Relaxed structures from a DFT study of interstitial Zn near the interface of amorphous HfO2 on amorphous InGaZn4O7

They can include metastable forms and reference structures, such as a clean host or a free molecule. Learned potentials proposed many of the starting structures, and made any amorphous part.

A periodic cell (Ga11Hf40In11O157Zn45), relaxed in r2SCAN:
264
Lattice="11 0 0 0 11 0 0 0 26.5684" pbc="T T T"
O 4.389 8.632 0.062
O 10.919 7.127 0.519
O 2.932 6.494 0.611
In 1.437 2.552 0.834
O 9.693 9.515 0.819
O 6.765 9.01 0.878
Zn 0.121 10.816 1.043
Zn 7.288 7.142 1.086
O 6.151 5.569 1.287
Zn 2.827 8.408 1.31
Zn 5.877 1.829 1.416
O 1.839 9.998 1.447
O 5.141 0.016 1.469
O 1.279 4.519 1.46
In 7.987 10.552 1.557
Zn 4.381 5.997 1.885
O 10.819 1.609 1.997
Zn 3.301 0.113 2.094
Zn 10.082 7.932 2.106
O 7.764 1.485 2.28
O 2.587 1.892 2.47
O 5.341 3.282 2.549
Zn 5.528 9.234 2.454
O 8.86 4.173 2.645
Ga 9.262 2.41 2.745
Zn 6.88 4.386 2.684
O 4.235 7.868 2.731
O 8.362 7.287 2.776
Zn 1.433 5.226 3.21
O 3.425 5.495 3.577
O 0.058 6.565 3.582
O 7.027 10.014 3.551
Zn 0.939 1.899 3.703
In 3.703 3.253 3.74
O 10.192 9.275 3.798
O 3.998 10.595 3.947
In 9.003 5.732 4.11
Zn 5.784 0.307 4.365
O 1.682 3.588 4.419
Ga 3.726 7.169 4.392
Zn 8.145 8.7 4.409
O 9.928 1.943 4.488
O 7.041 4.914 4.599
Ga 0.315 8.056 4.621
O 2.178 8.357 4.646
Zn 10.068 0.008 4.68
O 5.007 2.115 5.042
O 1.247 0.348 5.066
Ga 2.723 10.131 5.1
Zn 6.351 3.413 5.524
O 5.014 7.462 5.646
O 8.217 7.232 5.673
Zn 1.008 4.687 5.925
O 10.025 5.002 5.864
Zn 6.481 6.196 6.044
Zn 9.539 3.097 6.106
O 8.883 10.436 6.095
O 0.037 8.032 6.447
O 5.978 10.863 6.36
O 2.307 6.013 6.456
Ga 1.187 1.363 6.647
O 7.758 2.434 6.737
Zn 5.398 9.01 6.738
Zn 4.67 1.34 6.777
O 3.219 9.516 6.841
Ga 7.658 0.52 6.929
O 0.433 2.997 6.949
Zn 2.039 7.887 6.85
O 5.438 4.633 6.959
In 9.474 6.613 7.308
O 2.854 1.124 7.418
Zn 10.142 9.606 7.369
Zn 3.717 5.261 7.555
O 0.182 0.255 7.745
O 7.835 5.456 8.101
O 6.315 8.287 8.334
In 6.683 3.628 8.447
O 5.261 2.03 8.507
Ga 2.628 10.429 8.479
O 7.673 0.233 8.738
Zn 0.736 3.903 8.722
O 10.955 5.752 8.768
O 9.43 8.416 8.773
O 1.446 8.976 8.858
O 2.681 4.122 8.965
O 3.486 6.81 9.078
Zn 1.545 6.995 9.13
Zn 3.353 2.309 9.22
Ga 0.243 0.99 9.446
Zn 4.652 8.335 9.492
Zn 5.753 0.519 9.606
In 6.791 6.436 9.609
O 4.186 10.224 9.577
O 10.74 2.675 9.83
In 7.688 9.321 9.806
O 2.034 0.721 9.851
O 5.492 4.824 10.107
O 10.059 0.004 10.416
Zn 8.301 1.308 10.436
In 10.906 9.075 10.418
O 7.444 3.065 10.452
Ga 10.277 5.918 10.511
In 3.513 5.314 10.632
O 8.472 6.137 10.934
O 6.086 7.98 10.875
O 0.635 7.144 10.951
O 4.094 2.072 11.06
O 6.911 10.974 11.113
Zn 5.676 3.217 11.426
O 8.974 8.894 11.525
In 3.339 10.962 11.534
Zn 8.439 4.254 11.667
Zn 10.774 2.629 11.798
O 10.454 4.573 11.758
O 1.569 9.762 11.918
O 2.296 4.542 12.168
O 3.752 6.838 12.191
Zn 2.128 7.94 12.204
Zn 9.34 10.668 12.313
O 9.092 1.626 12.358
Zn 2.764 2.612 12.445
Zn 8.314 7.41 12.585
Ga 5.195 7.937 12.597
O 4.71 9.717 12.59
O 1.018 1.799 12.991
Zn 6.367 10.786 12.963
Zn 0.613 5.402 13.137
O 5.151 3.985 13.183
O 6.57 7.026 13.447
O 3.734 0.924 13.47
O 8.187 4.115 13.59
Zn 3.507 5.084 13.689
Zn 1.03 10.856 13.704
O 6.548 1.622 13.805
O 1.377 7.118 13.771
Ga 8.279 2.286 13.925
O 9.555 6.667 13.905
O 10.201 9.973 13.898
Zn 6.481 5.086 13.979
O 7.174 9.589 14.288
O 2.953 3.17 14.446
Zn 10.745 8.125 14.357
Zn 4.073 10.252 14.617
Hf 4.81 2.228 14.714
O 10.926 4.255 14.658
O 4.523 8.213 14.753
O 2.173 9.71 14.871
Hf 1.122 2.669 15.005
O 9.339 1.534 15.231
Hf 9.268 5.25 15.349
Hf 2.577 7.711 15.43
Hf 8.743 10.319 15.403
O 3.084 5.75 15.466
O 0.986 0.838 15.619
O 7.256 5.887 15.629
Hf 6.511 7.84 15.554
O 4.749 0.676 16.04
O 5.093 3.765 16.062
O 8.469 8.34 16.13
O 8.181 3.745 16.239
O 0.649 7.92 16.171
O 7.516 0.473 16.535
O 10.256 9.98 16.64
O 1.808 3.307 16.823
Hf 1.315 10.269 16.885
O 5.373 6.576 17.022
O 5.884 9.105 17.033
Hf 3.366 4.623 17.146
O 9.803 6.011 17.129
O 2.901 8.784 17.187
Hf 8.715 2.063 17.258
Hf 6.593 4.721 17.389
Hf 10.11 8.013 17.489
Hf 5.838 0.073 17.678
O 1.95 0.69 18.099
O 10.231 3.504 18.084
Hf 4.461 7.927 18.196
O 10.164 1.018 18.291
O 2.956 6.234 18.314
O 7.234 2.893 18.359
Hf 0.9 2.296 18.515
O 4.877 4.285 18.514
O 0.347 9.374 18.656
O 7.676 5.839 18.752
O 8.745 8.675 18.915
O 7.506 0.328 18.993
O 4.721 9.882 18.978
O 5.075 1.497 19.206
O 2.31 3.806 19.209
Hf 9.562 5.115 19.186
O 0.247 6.819 19.29
Hf 9.352 10.609 19.57
O 5.616 7.41 19.825
Hf 4.176 3.233 20.092
Hf 1.823 5.677 20.076
Hf 7.203 2.006 20.337
Hf 7.647 7.674 20.271
O 8.638 3.656 20.4
Hf 1.073 8.79 20.392
O 0.628 2.002 20.515
O 2.743 7.573 20.599
O 2.387 10.325 20.575
Hf 4.345 10.981 20.561
O 10.942 4.669 20.734
O 8.984 1.135 20.844
O 8.974 6.41 20.935
O 10.871 10.359 21.049
O 5.881 3.431 21.108
O 3.327 1.678 21.198
O 3.548 4.999 21.19
O 8.335 9.528 21.274
O 6.157 0.523 21.421
Hf 10.016 2.754 21.563
Hf 4.674 7.381 21.66
Hf 1.573 0.732 21.849
O 4.705 9.445 21.88
O 6.702 7.977 22.134
O 10.944 7.997 22.053
O 1.387 5.95 22.301
Hf 10.2 5.903 22.47
O 5.72 5.891 22.635
O 7.82 2.536 22.655
Hf 6.599 10.028 22.686
Hf 9.873 9.886 22.835
O 10.817 1.152 22.943
O 1.691 3.237 22.922
Hf 6.519 4.079 22.971
O 1.632 9.729 23.006
Hf 2.912 4.661 23.125
O 10.278 3.95 23.203
O 8.255 5.491 23.432
O 3.55 7.324 23.351
Hf 1.516 7.717 23.462
O 8.268 10.894 23.547
O 4.595 3.49 23.616
O 2.337 1.005 23.79
O 8.821 8.272 23.756
Hf 7.095 7.084 24.078
O 5.702 0.611 24.223
Hf 0.512 2.469 24.485
O 10.929 6.721 24.46
O 6.061 8.905 24.471
Hf 7.737 1.518 24.632
O 10.76 9.687 24.718
Hf 4.04 1.897 24.844
O 2.427 5.694 24.821
Zn 9.117 4.151 24.898
O 7.163 3.586 24.963
Hf 1.819 10.439 25.007
O 9.522 2.106 25.098
O 5.584 6.115 25.232
O 2.105 8.412 25.294
Hf 3.901 7.162 25.428
O 2.371 2.939 25.566
Hf 9.82 8.116 25.618
O 10.961 4.113 25.738
O 3.641 0.04 25.755
O 8.159 7.02 25.897
O 0.793 0.9 26.038
Hf 5.553 10.209 26.02
O 7.277 0.409 26.292
Zn 5.896 4.408 26.255
O 5.082 2.623 26.363
Hf 1.066 5.661 26.378

A periodic cell (Ga11Hf40In11O157Zn45, charge +1, net moment 1 μB), relaxed in r2SCAN:
264
Lattice="11 0 0 0 11 0 0 0 26.5684" pbc="T T T"
O 4.422 8.622 0.051
O 2.965 6.481 0.607
O 10.966 7.121 0.57
In 1.487 2.531 0.841
O 6.819 9.001 0.847
O 9.739 9.503 0.889
Zn 7.34 7.128 1.097
Zn 0.163 10.809 1.051
Zn 2.835 8.402 1.249
O 6.198 5.549 1.302
Zn 5.888 1.817 1.414
O 5.156 0.003 1.495
O 1.332 4.499 1.458
O 1.856 9.973 1.514
In 8.021 10.556 1.545
Zn 4.407 5.948 1.852
O 10.852 1.602 2.015
Zn 3.323 0.07 2.161
Zn 10.184 7.939 2.193
O 7.779 1.477 2.3
Zn 5.59 9.224 2.405
O 2.608 1.866 2.501
O 5.348 3.27 2.566
O 8.874 4.139 2.701
Zn 6.902 4.351 2.689
O 4.319 7.85 2.671
Ga 9.291 2.375 2.769
O 8.422 7.28 2.785
Zn 1.451 5.2 3.203
O 7.064 9.99 3.542
O 3.443 5.499 3.589
Zn 0.968 1.863 3.722
O 0.095 6.493 3.705
In 3.712 3.238 3.753
O 10.287 9.155 3.939
O 4.004 10.51 3.998
In 8.977 5.724 4.128
Zn 5.788 0.262 4.336
Ga 3.764 7.212 4.279
O 1.697 3.577 4.447
Zn 8.206 8.696 4.404
O 9.956 1.878 4.511
O 7.009 4.883 4.623
O 2.236 8.291 4.707
Zn 10.139 10.934 4.717
Ga 0.408 7.931 4.817
O 4.988 2.045 5.028
O 1.274 0.297 5.098
Ga 2.742 10.057 5.183
Zn 6.346 3.329 5.475
O 8.085 7.233 5.674
O 4.911 7.42 5.747
Zn 0.912 4.665 5.9
O 9.93 4.971 5.896
Zn 9.519 3.05 6.096
Zn 6.423 6.082 6.114
O 8.886 10.407 6.103
O 6.037 10.877 6.335
O 10.927 7.896 6.588
Ga 1.163 1.333 6.664
O 7.737 2.434 6.745
O 2.12 5.972 6.719
Zn 4.646 1.279 6.772
Zn 5.66 9.045 6.78
Ga 7.7 0.53 6.942
O 0.41 2.975 6.946
O 5.289 4.471 6.889
O 3.37 9.529 6.901
Zn 3.371 7.556 7.027
In 9.279 6.595 7.314
O 2.829 1.083 7.423
Zn 10.123 9.57 7.4
Zn 3.584 4.938 7.567
O 0.1 0.261 7.73
O 7.562 5.503 7.992
Zn 1.143 7.163 8.124
In 6.564 3.612 8.448
O 6.301 8.315 8.421
O 5.197 1.985 8.518
Ga 2.621 10.372 8.505
O 7.658 0.245 8.746
Zn 0.602 3.899 8.723
O 10.793 5.729 8.702
O 3.619 6.854 8.835
O 9.372 8.383 8.79
O 1.407 8.978 8.874
O 2.557 4.072 9.033
Zn 3.283 2.261 9.25
Ga 0.202 0.953 9.444
Zn 5.736 0.496 9.628
In 6.698 6.456 9.646
O 4.156 10.221 9.652
O 1.995 0.713 9.839
O 10.64 2.629 9.813
Zn 4.599 8.328 9.761
In 7.714 9.342 9.862
O 5.355 4.86 10.085
Zn 8.274 1.346 10.441
O 7.372 3.103 10.429
In 10.923 9.032 10.419
O 10.031 10.952 10.401
In 3.341 5.501 10.507
Ga 10.286 5.966 10.486
O 8.45 6.111 10.861
O 0.591 7.138 10.991
O 6.237 8.042 10.956
O 6.915 0.004 11.12
O 4.042 2.092 11.076
Zn 5.583 3.304 11.404
In 3.315 0 11.575
Zn 8.443 4.26 11.633
O 3.76 7.285 11.636
O 9.004 8.886 11.556
O 10.473 4.577 11.699
Zn 10.746 2.633 11.786
O 1.526 9.851 11.949
Zn 2.05 8.001 12.14
O 2.394 4.691 12.2
O 9.075 1.624 12.341
Zn 9.389 10.668 12.315
Zn 2.733 2.687 12.434
Zn 8.281 7.394 12.546
Ga 5.182 8.002 12.644
O 4.748 9.802 12.623
O 1.009 1.85 12.976
Zn 6.417 10.808 12.981
Zn 0.6 5.445 13.087
O 5.141 3.981 13.208
O 6.545 6.994 13.425
O 3.697 0.956 13.49
O 8.193 4.111 13.552
O 1.435 7.131 13.733
Zn 1.038 10.871 13.722
O 6.554 1.622 13.838
Zn 3.498 4.97 13.825
Ga 8.284 2.288 13.928
O 9.562 6.66 13.857
O 10.212 9.972 13.917
Zn 6.491 5.07 13.973
Zn 10.752 8.11 14.322
O 7.189 9.564 14.289
O 2.92 3.156 14.454
O 10.934 4.274 14.618
O 4.517 8.141 14.637
Zn 4.078 10.265 14.607
Hf 4.802 2.21 14.721
O 2.202 9.715 14.881
Hf 1.083 2.664 15.014
O 9.369 1.54 15.218
Hf 9.274 5.25 15.319
Hf 2.579 7.707 15.408
Hf 8.762 10.286 15.419
O 3.065 5.743 15.517
Hf 6.532 7.824 15.538
O 0.982 0.819 15.608
O 7.263 5.874 15.613
O 4.756 0.659 16.037
O 5.064 3.759 16.068
O 0.648 7.902 16.13
O 8.479 8.313 16.13
O 8.185 3.732 16.207
O 7.542 0.459 16.536
O 10.266 9.957 16.676
O 1.795 3.29 16.824
Hf 1.33 10.251 16.883
O 5.39 6.575 17.009
O 5.864 9.101 16.987
O 9.805 5.987 17.098
Hf 8.737 2.062 17.242
Hf 3.355 4.605 17.193
O 2.922 8.757 17.165
Hf 6.602 4.71 17.376
Hf 10.147 7.972 17.5
Hf 5.852 0.06 17.672
O 1.955 0.674 18.096
O 10.238 3.487 18.071
Hf 4.477 7.915 18.187
O 10.171 1.003 18.299
O 7.249 2.877 18.338
O 2.977 6.232 18.354
Hf 0.902 2.277 18.52
O 4.897 4.281 18.522
O 7.692 5.824 18.737
O 0.426 9.302 18.653
O 8.779 8.654 18.92
O 7.504 0.298 19
O 4.739 9.871 18.975
O 5.095 1.49 19.205
O 2.324 3.802 19.198
Hf 9.58 5.103 19.175
O 0.216 6.729 19.238
Hf 9.349 10.598 19.577
O 5.628 7.398 19.826
Hf 4.194 3.231 20.101
Hf 1.819 5.666 20.089
Hf 7.215 1.999 20.321
Hf 7.664 7.656 20.268
O 8.648 3.638 20.393
Hf 1.109 8.822 20.427
O 0.629 2.001 20.521
O 2.731 7.556 20.643
O 2.411 10.339 20.603
Hf 4.374 10.98 20.563
O 8.985 1.124 20.847
O 10.942 4.654 20.756
O 8.978 6.387 20.938
O 5.902 3.422 21.112
O 10.875 10.359 21.05
O 3.35 1.681 21.195
O 3.547 4.969 21.207
O 8.349 9.514 21.282
O 6.175 0.523 21.431
Hf 10.009 2.746 21.577
Hf 4.696 7.368 21.666
Hf 1.589 0.761 21.86
O 4.74 9.432 21.87
O 6.729 7.953 22.138
O 10.959 7.966 22.057
O 1.396 5.917 22.323
Hf 10.205 5.888 22.471
O 7.851 2.535 22.669
O 5.727 5.88 22.651
Hf 6.637 10.008 22.669
O 1.688 3.18 22.907
Hf 9.914 9.871 22.86
O 10.831 1.135 22.966
Hf 6.53 4.069 22.974
O 1.586 9.711 23.007
Hf 2.905 4.611 23.131
O 10.29 3.937 23.224
O 8.27 5.481 23.436
O 3.574 7.352 23.359
Hf 1.536 7.688 23.468
O 4.607 3.471 23.619
O 8.293 10.878 23.553
O 2.387 0.973 23.786
O 8.858 8.258 23.78
Hf 7.13 7.079 24.09
O 5.721 0.615 24.241
Hf 0.507 2.465 24.503
O 10.96 6.714 24.498
O 6.093 8.904 24.467
Hf 7.759 1.508 24.626
O 2.453 5.69 24.814
O 10.765 9.695 24.768
Hf 4.062 1.879 24.854
Zn 9.124 4.15 24.914
O 7.175 3.572 24.968
Hf 1.833 10.429 25
O 9.536 2.096 25.128
O 5.62 6.112 25.249
O 2.124 8.408 25.303
Hf 3.936 7.152 25.414
O 2.377 2.94 25.55
Hf 9.856 8.101 25.656
O 3.656 0.027 25.773
O 10.968 4.114 25.754
O 8.201 6.993 25.911
Hf 5.577 10.205 26.01
O 0.827 0.892 26.056
O 7.284 0.423 26.306
Zn 5.921 4.397 26.257
O 5.077 2.629 26.387
Hf 1.089 5.654 26.375

A periodic cell (Ga11Hf40In11O157Zn45, charge +2), relaxed in r2SCAN:
264
Lattice="11 0 0 0 11 0 0 0 26.5684" pbc="T T T"
O 4.416 8.618 0.08
O 2.954 6.482 0.629
O 10.967 7.116 0.578
In 1.494 2.526 0.838
O 6.821 8.967 0.864
O 9.737 9.496 0.901
Zn 0.172 10.795 1.036
Zn 7.326 7.1 1.079
O 6.185 5.536 1.331
Zn 2.819 8.403 1.263
Zn 5.884 1.808 1.43
O 1.313 4.488 1.472
In 8.008 10.537 1.536
O 5.158 10.99 1.503
O 1.839 9.962 1.586
Zn 4.401 5.977 1.873
O 10.863 1.58 2.018
Zn 3.323 0.073 2.161
Zn 10.209 7.959 2.175
O 7.77 1.441 2.313
Zn 5.568 9.21 2.394
O 2.614 1.879 2.512
O 8.869 4.093 2.593
Ga 9.289 2.333 2.733
O 5.39 3.224 2.659
Zn 6.896 4.357 2.705
O 4.302 7.846 2.711
O 8.463 7.215 2.819
Zn 1.527 5.188 3.202
O 7.062 9.948 3.542
O 3.477 5.484 3.628
Zn 0.961 1.889 3.715
O 0.141 6.471 3.7
In 3.728 3.192 3.804
O 10.256 9.149 3.95
In 9.114 5.599 4.002
O 3.983 10.551 4.011
Ga 3.744 7.213 4.328
Zn 8.227 8.613 4.3
Zn 5.795 0.198 4.378
O 9.937 1.921 4.497
O 1.716 3.576 4.49
O 7.132 4.891 4.653
O 2.211 8.318 4.655
Zn 10.139 10.957 4.724
Ga 0.409 7.929 4.809
O 1.242 0.351 5.092
O 5.026 1.999 5.083
Ga 2.69 10.082 5.151
Zn 6.356 3.325 5.455
O 4.912 7.426 5.759
Zn 0.929 4.7 5.931
O 9.909 5.045 5.883
O 7.809 7.557 5.914
Zn 9.508 3.089 6.09
Zn 6.389 6.037 6.104
O 8.972 10.53 6.188
O 6.123 10.775 6.357
O 10.865 7.907 6.559
Zn 6.401 8.83 6.63
Ga 1.19 1.384 6.667
O 2.13 6.04 6.688
Zn 4.673 1.135 6.797
O 7.741 2.48 6.761
O 0.366 3 6.943
O 5.283 4.475 6.861
O 3.151 9.637 6.896
Ga 7.711 0.587 6.984
Zn 3.572 7.773 7.138
In 9.23 6.652 7.325
O 2.848 1.224 7.44
Zn 10.154 9.605 7.442
Zn 3.599 5.051 7.546
O 0.28 0.209 7.779
O 7.549 5.514 7.988
Zn 1.161 7.19 8.027
O 5.241 1.97 8.495
In 6.544 3.631 8.451
O 6.35 8.336 8.486
Ga 2.52 10.409 8.516
Zn 0.612 3.928 8.733
O 10.785 5.756 8.677
O 7.681 0.276 8.779
O 3.735 6.857 8.815
O 9.377 8.401 8.796
O 1.415 8.915 8.928
O 2.568 4.126 9.007
Zn 3.31 2.3 9.21
Ga 0.208 0.966 9.478
Zn 5.717 0.489 9.635
O 4.12 10.241 9.628
In 6.693 6.478 9.661
O 10.65 2.644 9.803
Zn 4.625 8.382 9.799
O 1.998 0.734 9.865
In 7.73 9.363 9.902
O 5.363 4.866 10.07
O 7.368 3.127 10.423
O 10.04 10.938 10.397
Zn 8.244 1.362 10.465
In 3.355 5.516 10.503
Ga 10.283 5.971 10.466
In 10.932 9.014 10.451
O 8.448 6.124 10.849
O 4.046 2.119 11.042
O 6.244 8.049 10.994
O 6.891 0.009 11.13
O 0.568 7.12 11.052
Zn 5.586 3.312 11.41
In 3.31 0.012 11.567
Zn 8.437 4.281 11.637
O 3.762 7.301 11.614
O 9.009 8.893 11.573
O 10.463 4.58 11.68
Zn 10.746 2.65 11.791
O 1.525 9.852 11.951
O 2.4 4.7 12.182
Zn 2.06 8.008 12.156
O 9.075 1.631 12.328
Zn 9.414 10.683 12.322
Zn 2.74 2.695 12.424
Zn 8.277 7.4 12.562
O 4.731 9.803 12.62
Ga 5.177 8.003 12.666
O 1.014 1.855 12.965
Zn 6.402 10.808 12.995
Zn 0.579 5.471 13.071
O 5.135 3.993 13.2
O 6.544 6.985 13.435
O 3.703 0.973 13.465
O 8.188 4.114 13.548
O 1.448 7.131 13.741
Zn 1.042 10.877 13.729
O 6.552 1.631 13.825
Zn 3.484 4.977 13.823
Ga 8.283 2.293 13.927
O 9.572 6.657 13.852
O 10.219 9.972 13.919
Zn 6.486 5.064 13.993
Zn 10.758 8.111 14.328
O 7.19 9.561 14.282
O 2.921 3.162 14.447
O 10.933 4.275 14.602
O 4.518 8.138 14.63
Zn 4.072 10.277 14.604
Hf 4.803 2.219 14.718
O 2.206 9.717 14.882
Hf 1.086 2.673 15.013
O 9.367 1.533 15.207
Hf 9.281 5.251 15.326
Hf 2.583 7.708 15.419
Hf 8.762 10.286 15.416
O 3.069 5.744 15.52
Hf 6.534 7.821 15.543
O 0.985 0.824 15.603
O 7.271 5.872 15.62
O 4.756 0.66 16.025
O 5.073 3.764 16.061
O 0.649 7.907 16.133
O 8.481 8.311 16.127
O 8.193 3.728 16.202
O 7.539 0.46 16.531
O 10.264 9.96 16.674
O 1.795 3.296 16.823
Hf 1.33 10.255 16.885
O 5.393 6.576 17.01
O 5.862 9.103 16.983
O 9.813 5.987 17.103
Hf 8.74 2.059 17.239
Hf 3.357 4.609 17.198
O 2.923 8.76 17.172
Hf 6.606 4.707 17.379
Hf 10.146 7.975 17.501
Hf 5.852 0.061 17.669
O 1.956 0.678 18.094
O 10.239 3.488 18.073
Hf 4.481 7.916 18.191
O 10.171 1.003 18.3
O 7.253 2.874 18.335
O 2.981 6.234 18.361
Hf 0.903 2.28 18.523
O 4.9 4.275 18.521
O 7.694 5.822 18.74
O 0.42 9.308 18.653
O 8.778 8.649 18.923
O 7.505 0.293 18.996
O 4.746 9.87 18.977
O 5.101 1.487 19.209
O 2.326 3.802 19.203
Hf 9.582 5.099 19.18
O 0.224 6.736 19.254
Hf 9.351 10.594 19.573
O 5.625 7.389 19.832
Hf 4.196 3.227 20.102
Hf 1.822 5.665 20.096
Hf 7.213 1.989 20.317
Hf 7.663 7.646 20.267
O 8.647 3.63 20.396
Hf 1.105 8.813 20.425
O 0.626 1.996 20.524
O 2.41 10.332 20.602
Hf 4.375 10.973 20.566
O 2.727 7.551 20.66
O 10.94 4.65 20.763
O 8.982 1.114 20.851
O 8.976 6.379 20.944
O 5.904 3.413 21.117
O 10.873 10.35 21.052
O 3.349 1.677 21.191
O 3.554 4.968 21.216
O 8.346 9.505 21.287
O 6.177 0.514 21.437
Hf 10.005 2.736 21.58
Hf 4.694 7.354 21.673
Hf 1.591 0.756 21.857
O 4.74 9.421 21.87
O 6.729 7.937 22.142
O 10.957 7.958 22.067
O 1.397 5.909 22.335
Hf 10.207 5.878 22.471
O 7.858 2.524 22.682
O 5.723 5.871 22.684
Hf 6.638 9.992 22.664
O 1.691 3.177 22.913
Hf 9.911 9.864 22.858
O 10.835 1.124 22.974
Hf 6.531 4.055 22.978
O 1.585 9.706 23.005
Hf 2.909 4.606 23.139
O 10.291 3.925 23.231
O 8.27 5.467 23.446
O 3.576 7.346 23.371
Hf 1.539 7.684 23.468
O 4.608 3.462 23.634
O 8.288 10.864 23.56
O 2.406 0.968 23.781
O 8.853 8.246 23.788
Hf 7.124 7.064 24.093
O 5.711 0.616 24.262
Hf 0.502 2.467 24.501
O 10.969 6.707 24.51
O 6.083 8.893 24.475
Hf 7.762 1.497 24.626
O 2.462 5.684 24.831
O 10.763 9.69 24.771
Hf 4.062 1.874 24.867
Zn 9.116 4.142 24.919
O 7.162 3.557 24.978
Hf 1.831 10.428 24.983
O 9.534 2.089 25.141
O 5.621 6.117 25.285
O 2.127 8.411 25.308
Hf 3.932 7.153 25.427
O 2.371 2.939 25.551
Hf 9.859 8.088 25.645
O 3.647 0.02 25.79
O 10.963 4.109 25.764
O 8.21 6.97 25.919
Hf 5.567 10.197 26.007
O 0.835 0.884 26.061
O 7.277 0.404 26.309
Zn 5.905 4.391 26.255
O 5.051 2.635 26.43
Hf 1.086 5.645 26.377
